formula & symmetry & case & theory & result & measured \\
\hline
Ba$_{2}$AgAs & Fm$\bar{3}$m & - & r2SCAN & lattice parameter a 8.031 Å; D$_{calc}$ 5.866 g/cc; mean nearest-neighbour distance 3.478 Å & - \\
SnCo$_{3}$Ge$_{2}$ & P6/mmm & - & r2SCAN & lattice parameter a 5.122 Å; lattice parameter c 3.777 Å; D$_{calc}$ 8.528 g/cc; mean nearest-neighbour distance 2.426 Å & - \\
Cu2PS4 & I-42m & - & r2SCAN & lattice parameter a 5.478 Å; lattice parameter c 9.046 Å; D$_{calc}$ 3.502 g/cc; mean nearest-neighbour distance 2.120 Å & - \\
ordered Si$_{0.5}$Sn$_{0.5}$ & P6$_{3}$mc & -1% biaxial strain in the (0001) plane & HSE06 & lattice parameter a 4.203 Å; lattice parameter c 27.89 Å; D$_{calc}$ 4.570 g/cc; mean nearest-neighbour distance 2.583 Å; shortest Sn–X distance (X in the first shell) 2.583 Å; maximum first-shell Sn–neighbour separation r$_{max}$ 2.611 Å & - \\
Ba$_{4}$Ge$_{3}$O$_{10}$ & I4/mmm & -1.5% uniaxial strain along [110] & HSE06 & lattice parameter a 3.903 Å; lattice parameter c 28.89 Å; D$_{calc}$ 6.998 g/cc; mean nearest-neighbour distance 2.114 Å; shortest O–X distance (X in the first shell) 1.872 Å; maximum first-shell O–neighbour separation r$_{max}$ 1.966 Å & - \\
Ba$_{4}$MgIn & P4/mmm & - & r2SCAN & lattice parameter a 4.347 Å; lattice parameter c 15.63 Å; D$_{calc}$ 3.871 g/cc; mean nearest-neighbour distance 3.693 Å & - \\
Sr2OBrI & C2/m, no. 12 & - & r2SCAN & lattice parameter a 15.83 Å; b-axis length 4.410 Å; lattice parameter c 9.655 Å; D$_{calc}$ 3.972 g/cc; mean nearest-neighbour distance 2.662 Å; β angle of the conventional unit cell 98.92 deg & - \\
Cu$_{2}$ZnSnS$_{4}$ & I$\bar{4}$ & +1.2% biaxial strain in the (001) plane & r2SCAN & lattice parameter a 5.479 Å; lattice parameter c 10.66 Å; D$_{calc}$ 4.560 g/cc; mean nearest-neighbour distance 2.330 Å; shortest S–X distance (X in the first shell) 2.308 Å; maximum first-shell S–neighbour separation r$_{max}$ 2.444 Å & unstrained Cu2ZnSnS4 (kesterite, I-4): a = 5.428 Å; unstrained Cu2ZnSnS4 (tetragonal, I-4): density 4.6 g/cm³ \\
Na$_{3}$Ag$_{3}$Sb$_{2}$ & R$\bar{3}$m & - & HSE06 & lattice parameter a 5.774 Å; lattice parameter c 22.02 Å; D$_{calc}$ 4.983 g/cc; mean nearest-neighbour distance 2.969 Å; mean nearest-neighbour (NN) distance of antimony for a coordination number of 3 2.735 Å & - \\
Rh$_{6}$Al$_{2}$B & Fm$\bar{3}$m & - & r2SCAN & lattice parameter a 7.805 Å; D$_{calc}$ 9.532 g/cc; mean nearest-neighbour distance 2.180 Å & - \\
Cs$_{2}$Cu$_{2}$SSe & Amm2 & - & r2SCAN & lattice parameter a 5.115 Å; b-axis length 5.448 Å; lattice parameter c 15.20 Å; D$_{calc}$ 3.951 g/cc; mean nearest-neighbour distance 2.648 Å & - \\
In2Al2P3As & P-4m2 & +3% uniaxial strain along [110] & HSE06 & lattice parameter a 4.094 Å; lattice parameter c 11.36 Å; D$_{calc}$ 3.939 g/cc; mean nearest-neighbour distance 2.469 Å; shortest Al–X distance (X in the first shell) 2.409 Å; maximum first-shell Al–neighbour separation r$_{max}$ 2.418 Å & - \\